1. Pt8Ga7Sn8Te [F-43m]: r2SCAN meta-GGA density 10.57 g/cm³, energy above competing phases 55 meV/atom, cohesive energy 4.39 eV/atom, states at Fermi level 0.28 per eV per atom
2. Zr8Sn4CN3 [P-3m1]: r2SCAN meta-GGA density 7.46 g/cm³, energy above competing phases 42 meV/atom, cohesive energy 6.15 eV/atom, states at Fermi level 0.39 per eV per atom